Computed values

low-density amorphous InGaZnO4 (5.53 g/cm³), O atom (bonded to 1 In, 1 Ga and 1 Zn; 2.72 Å from the defect) at an O vacancy holding one H (charge +1; as H on metal; the missing O was bonded to 1 Ga and 2 Zn; nearest metals Zn at 2.1 Å, Ga at 2.2 Å, Zn at 2.5 Å, Zn at 3.3 Å and Ga at 3.8 Å)
functional: LAK on r2SCAN geometries
remark: such values missed their lab check; a learned potential made the glass; includes a lasting rearrangement of the glass
¹⁷O NMR quadrupolar coupling parameter C_Q: 4.15 MHz

α-cristobalite SiO2(101) terminated by 4.9 non-geminal single silanol groups per nm², reaction O-H* + GaEt3 → O-GaEt2* + C2H6 (first ligand exchange), 1.63 nm² surface cell
functional: transition-state theory on rev-vdW-DF2//r2SCAN+rVV10
remark: r2SCAN+rVV10 missed its lab check on barriers
log10 k (s⁻¹) for barrier crossing from the adsorbed state, 100 °C: 5.3
log10 k (s⁻¹) for barrier crossing from the adsorbed state, 200 °C: 6.9
log10 k (s⁻¹) for barrier crossing from the adsorbed state, 300 °C: 7.9
log10 k (s⁻¹) for barrier crossing from the adsorbed state, 400 °C: 8.7